DFT results

* Pt₄Zn₃Al in I4/mmm, No. 139: DFT (PBEsol) incompressibility 204 GPa
* MnIr₂ in Cmcm, No. 63: SevenNet-0 (machine-learned potential) (remark: not the ground state) incompressibility 259 GPa
* Zr2MoC2 in P4/mbm: PET-OMAD-S (machine-learned potential) incompressibility 224 GPa
* Pb2ZrTaO6 in Fm-3m: SevenNet-l3i5 (machine-learned potential) incompressibility 154 GPa
* ScSiO in R3̄m, No. 166: hybrid DFT (HSE06) incompressibility 124 GPa
* LiBa₂AgAs₂ in P6̄m2, No. 187: PET-OMAD-S (machine-learned potential) incompressibility 43 GPa
* Gd₃Co₂Zn in P4/mmm, No. 123, on the lattice of Lu3Co2Zn: DFT (r2SCAN) incompressibility 100 GPa
* In₂SnGeSe₄ in P2/m, No. 10: PET-OMat-S (machine-learned potential) incompressibility 48 GPa
* NiAs-type scandium monotelluride: PET-OMat-S (machine-learned potential) incompressibility 65 GPa
* Ga₂Al₂B₃P₇ in R3m, No. 160: MACE-MPA-0 (machine-learned potential) incompressibility 100 GPa
* Sc₄Rh₈Zn₂AlGa in I4/mmm, No. 139: PET-OMat-S (machine-learned potential) incompressibility 152 GPa
* SrAg₄Zn in P6̄m2, No. 187: hybrid DFT (HSE06) incompressibility 59 GPa